{"formula": "trigonal Mo2Se3Te", "sg": "P3m1", "case": "neutral antisite molybdenum on the selenium sublattice (site 1 of 3), 24-atom cell, chemical potentials of the pure elements", "xc": "r2SCAN+rVV10", "remark": "doubtful: it includes the strain energy of another functional's geometry", "defect formation energy [eV]": 4.90}
{"formula": "beta-GaN", "case": "neutral nitrogen vacancy defect, in the gallium-rich limit, using a cell of 32 atoms", "xc": "DFT (PBE)", "defect formation energy [eV]": 2.64}
{"formula": "cubic Zr3Ni3Sb4", "sg": "I-43d", "case": "neutral antimony self-interstitial, 40-atom cell, chemical potentials of the pure elements", "xc": "r2SCAN meta-GGA", "defect formation energy [eV]": 4.76}
{"formula": "trigonal Hf2Zr4CN5", "sg": "P3m1", "case": "neutral zirconium vacancy defect (site 4 of 4), 36-atom cell, chemical potentials of the pure elements", "xc": "DFT (PBE)", "remark": "doubtful: it includes the strain energy of another functional's geometry", "defect formation energy [eV]": 3.03}
{"formula": "tetragonal ZnCdTe2", "sg": "I-42d", "case": "neutral cadmium vacancy defect, 32-atom cell, chemical potentials of the pure elements", "xc": "DFT (PBEsol)", "remark": "doubtful", "defect formation energy [eV]": 2.28}
{"formula": "trigonal Cu2AlGaO4", "sg": "P-3m1", "case": "neutral oxygen self-interstitial, 32-atom cell, chemical potentials of the pure elements", "xc": "DFT (PBEsol)", "defect formation energy [eV]": 0.27}
{"formula": "zinc-blende GaP", "sg": "F-43m", "case": "neutral P vacancy, 32-atom cell, P-rich", "xc": "r2SCAN+D3(BJ)-ATM", "remark": "doubtful: it includes the strain energy of another functional's geometry", "defect formation energy [eV]": 4.25}
{"formula": "trigonal In3PAs2", "sg": "P3m1", "case": "neutral indium vacancy defect (next to 3 As and 1 P), 24-atom cell, chemical potentials of the pure elements", "xc": "DFT (PBEsol)", "remark": "doubtful", "defect formation energy [eV]": 3.23}
{"formula": "monoclinic MgHgZn3S5", "sg": "Cm", "case": "neutral zinc vacancy defect (site 3 of 3), 30-atom cell, chemical potentials of the pure elements", "xc": "DFT (PBE)", "defect formation energy [eV]": 3.80}
{"formula": "tetragonal Li3PS4", "sg": "I-42m", "case": "neutral antisite phosphorus on the sulfur sublattice, 32-atom cell, chemical potentials of the pure elements", "xc": "SevenNet-l3i5 (machine-learned potential)", "defect formation energy [eV]": 1.90}
{"formula": "tetragonal In2TeSe", "sg": "P4/mmm", "case": "neutral selenium self-interstitial, 32-atom cell, chemical potentials of the pure elements", "xc": "r2SCAN meta-GGA", "remark": "doubtful: it includes the strain energy of another functional's geometry", "defect formation energy [eV]": 0.44}
{"formula": "tetragonal SrCa2F6", "sg": "I4/mmm", "case": "neutral strontium vacancy defect, 36-atom cell, chemical potentials of the pure elements", "xc": "SevenNet-0 (machine-learned potential)", "defect formation energy [eV]": 12.88}
{"formula": "trigonal In2GaP3", "sg": "P3m1", "case": "neutral antisite gallium on the phosphorus sublattice (next to 1 Ga and 3 In), 24-atom cell, chemical potentials of the pure elements", "xc": "MACE-MPA-0+D3(BJ) (machine-learned potential)", "defect formation energy [eV]": 1.41}
{"formula": "monoclinic CdZn4S5", "sg": "Cm", "case": "neutral zinc vacancy defect (site 1 of 4), 30-atom cell, chemical potentials of the pure elements", "xc": "DFT (PBE)", "defect formation energy [eV]": 4.03}
{"formula": "monoclinic Hf2ZrS4Se2", "sg": "C2/m", "case": "neutral zirconium self-interstitial, 27-atom cell, chemical potentials of the pure elements", "xc": "rev-vdW-DF2", "remark": "doubtful: it includes the strain energy of another functional's geometry", "defect formation energy [eV]": -1.46}
{"formula": "cubic SnGe7", "sg": "P-43m", "case": "neutral germanium vacancy defect (next to 4 Ge), in the germanium-rich limit, using a cell of 32 atoms", "xc": "r2SCAN meta-GGA", "remark": "doubtful: it includes the strain energy of another functional's geometry", "defect formation energy [eV]": 2.95}
{"formula": "hexagonal As2Si3O9", "sg": "P63/m", "case": "neutral oxygen vacancy defect (next to 1 As and 1 Si), 28-atom cell, chemical potentials of the pure elements", "xc": "PBE+D3(BJ)", "defect formation energy [eV]": 4.22}
{"formula": "antifluorite K2PtCl6", "case": "neutral chlorine vacancy defect, 36-atom cell, chemical potentials of the pure elements", "xc": "DFT (PBE)", "remark": "doubtful: it includes the strain energy of another functional's geometry", "defect formation energy [eV]": 1.65}
{"formula": "greenockite (CdS)", "case": "neutral sulfur vacancy defect, in the cadmium-rich limit, using a cell of 36 atoms", "xc": "MACE-MPA-0 (machine-learned potential)", "defect formation energy [eV]": 1.37}
{"formula": "tetragonal Al2AsP", "sg": "P-4m2", "case": "neutral phosphorus vacancy defect, 32-atom cell, chemical potentials of the pure elements", "xc": "rSCAN", "remark": "doubtful: it includes the strain energy of another functional's geometry", "defect formation energy [eV]": 5.00}
{"formula": "orthorhombic W2GeSi3", "sg": "Cmmm", "case": "neutral silicon vacancy defect (next to 2 Ge, 3 Si and 5 W), 24-atom cell, chemical potentials of the pure elements", "xc": "r2SCAN meta-GGA", "remark": "doubtful: it includes the strain energy of another functional's geometry", "defect formation energy [eV]": 2.23}
{"formula": "Ti2TaNbAl12", "sg": "Pmmm", "case": "neutral Ta-on-Al antisite (site 1 of 6), 32-atom cell, from the pure elements", "xc": "optB88-vdW", "remark": "doubtful: it includes the strain energy of another functional's geometry", "defect formation energy [eV]": 0.90}
{"formula": "tetragonal Cd2ZnSSe2", "sg": "I-4m2", "case": "neutral selenium vacancy defect, 30-atom cell, chemical potentials of the pure elements", "xc": "PET-MAD-S 1.6 (machine-learned potential)", "defect formation energy [eV]": 3.04}
{"formula": "orthorhombic SbSI", "sg": "Pnma", "case": "neutral antisite antimony on the iodine sublattice, 24-atom cell, chemical potentials of the pure elements", "xc": "SevenNet-0+D3(BJ) (machine-learned potential)", "defect formation energy [eV]": 2.04}